Calculated properties

Q: What does HSE06 give for the (100) surface of KMnF3 (P21/m) (8.8 Å film) (remark: not the ground state)?
A: The largest local spin magnetic moment μ_spin is 4.446 μ_B.

Task: estimate the WC result for TiV7O16 (P1).
Answer: largest local spin magnetic moment μ_spin 1.064 μ_B

Q: What does r2SCAN give for tetragonal Y-Mn-Au compound YMnAu4 (110) (#123) (5.0 Å thick)?
A: The largest local spin magnetic moment μ_spin is 4.505 μ_B.

Task: estimate the r2SCAN result for elpasolite CuF6NaRb2.
Answer: largest local spin magnetic moment μ_spin 1.156 μ_B

As measured, CoO4S (Pnma) has an ordered moment of 3.2 μB (β, powder, for Co, non-collinear antiferromagnetic state, low temperature, neutron diffraction).
Task: estimate the r2SCAN+rVV10 result for β-CoO4S (remark: not the ground state).
Answer: largest local spin magnetic moment μ_spin 2.644 μ_B

Task: estimate the HSEsol result for tetragonal Mn-Au-Ag compound MnAu9Ag2 (#123) (remark: not the ground state).
Answer: largest local spin magnetic moment μ_spin 4.613 μ_B

Q: What does rMS-RPBEl give for a neutral Bi vacancy in orthorhombic Cs-Au-Bi compound Cs2AuBi (#63) (32-site supercell)?
A: The largest local spin magnetic moment μ_spin is 0.031 μ_B.

Task: estimate the r2SCAN+rVV10 result for Rb2CaNiF6 (Fm-3m).
Answer: largest local spin magnetic moment μ_spin 1.766 μ_B

Task: estimate the DD-RSH-CAM result for a neutral As vacancy (site 1 of 4) in monoclinic Al3As2Sb (#6) (48-site supercell).
Answer: largest local spin magnetic moment μ_spin 0.090 μ_B

Q: What does B1WC give for trigonal lead cobalt fluoride PbCo2F6 (#162)?
A: The largest local spin magnetic moment μ_spin is 2.739 μ_B.

Task: estimate the MS1 result for tetragonal manganese zinc telluride MnZn3Te4 (#111).
Answer: largest local spin magnetic moment μ_spin 4.305 μ_B

Task: estimate the TASK result for hexagonal perovskite Ba3CaO9Ru2 (remark: not the ground state).
Answer: largest local spin magnetic moment μ_spin 1.365 μ_B

Task: estimate the TASK result for Se substituting for Cl in Ag2ZnCl4 (I-4) (12.5% Se) (remark: doubtful: the cells may differ in a second way, such as a distortion that only some of them made, so their differences needn't come from the stated change).
Answer: largest local spin magnetic moment μ_spin 0.465 μ_B

Q: What does MS0 give for monoclinic titanium vanadium oxide Ti2VO5 (#15)?
A: The largest local spin magnetic moment μ_spin is 2.275 μ_B.

Q: What does HSE03 give for Gd3SbO3 (C2/m) (remark: not the ground state)?
A: The largest local spin magnetic moment μ_spin is 6.933 μ_B.

Task: estimate the HSE06 result for monoclinic rubidium cobalt oxide RbCo3O6 (010) (#12) (8.4 Å thick).
Answer: largest local spin magnetic moment μ_spin 2.144 μ_B